Simulation summary

Compound; System; Theory; Remark; Initial-state contribution to the O 1s binding energy shift from the average over O atoms in the defect-free film [eV]; Initial-state O 1s core-level binding energy shift relative to the same atom in the defect-free structure [eV]
amorphous Ga2O3; "O atom (bonded to 3 Ga; 3.07 Å from the defect) at interstitial H (charge -1; as a hydroxyl; nearest metals Ga at 2.5 Å, Ga at 2.6 Å, Ga at 2.6 Å, Ga at 2.7 Å and Ga at 3.0 Å)"; DFT (r2SCAN); "not checked against measurements; a learned potential made the glass; metals trap two of the electrons, and in HSE06 such forms are almost never as stable as charge +1; without the cell's charged background, about 0.2 eV higher per unit of positive charge; with the core hole its sign may differ"; 0.09; -0.13
amorphous phase of In-Ga-Zn-O with 1:4:1 cation stoichiometry; "O atom (bonded to 2 In and 1 Ga; to 2 In and 2 Ga without the defect; 2.42 Å from the defect) at an O vacancy (charge 0; the missing O was bonded to 1 In and 2 Ga; nearest metals Ga at 1.3 Å, Ga at 1.6 Å, In at 2.2 Å, In at 3.4 Å and Ga at 3.4 Å)"; DFT (r2SCAN); "not checked against measurements; a learned potential made the glass; with the core hole its sign may differ"; -0.08; 0.05